DFT results

1. aqueous conversion of [Co(C2H8N2)3]²⁺ (octahedral, quartet, ligand bound by 6 amine N) to [Co(C2H8N2)3]²⁺ (octahedral, doublet, ligand bound by 6 amine N), ligand, in any protonation state: ethylenediamine: ωB97M-V/SMD//B3LYP-D4 with no outer waters (remark: not checked against measurements) standard free energy change ΔG° at 25 °C 33.9 kJ mol⁻¹
2. Cl/diamond(100), coverage 15.8 Cl nm⁻², adsorbed on the clean 2×1 reconstruction with symmetric dimers, reaction 1/2 Cl2(g) → Cl(surface), lateral cell area of 1.01 nm²: RPBE//r²SCAN+rVV10 (remark: r2SCAN+rVV10 missed its lab check on metals; a rebuilt layer, which a real surface needn't reach; r2SCAN+rVV10's magnetism here may be an artefact) avg. reaction energy, zero to current coverage -0.62 eV, incremental reaction energy, averaged from 11.9 per nm² up to this coverage -0.36 eV